Computed values

With HISS + one-dimensional multiphonon theory with HSE06 coupling, we obtain for the C-P pair (C_{Ge}–P_{Ge}) in Ge (germanium) (μ_tot(q = 0) = 1 μB, μ_tot(q = -1) = 0 μB) (remark: the pair isn't bound at some charges; from an extrapolated curve; other routes probably dominate; such values missed their lab check badly, and real capture can be far faster) a direct multiphonon capture cross-section at 300 K (hole capture at charge -1) of 3.6e-23 cm².
Calculations on the Al-W pair (Al_{Zr}–W_{Hf}) in HfZrO4 (HZO) (Pc) (polar orthorhombic phase, Hf and Zr in alternate (001) planes, charge -1, spin 1, about C1 symmetry, nucleus: W with 7 O at 2.02 to 2.27 Å, part of the defect and with the most spin) with r2SCAN on HSE06 geometries yield a net spin on the atom (in its Voronoi cell) of 1.477 electrons.
Calculations on an Er-for-Sb substitution in stibnite antimony trisulfide (4c Wyckoff site, 5-fold coordinated by sulfur at 2.70 Å on average, optimal growth conditions for incorporation, erbium and antimony chemical potentials of -5.13 and 0 eV relative to the pure elements) with r2SCAN+rVV10 with HSE06 band edges (remark: the guest's 4f shell is frozen; not checked against measurements) yield a formation energy with Fermi level at valence band top (charge -1) of 2.03 eV.
With ωB97M-V/SMD//B3LYP-D4, we obtain for the aqueous SiF3-Ge(SiH3)3 + HF2⁻ reaction (Si–Ge cleavage, SiGe cluster model) (1 M etchant, 3 more waters treated explicitly, associative channel) (remark: this method missed its lab check) a Gibbs energy of the product complex relative to the separated reactants (25 °C) of -130.9 kJ/mol.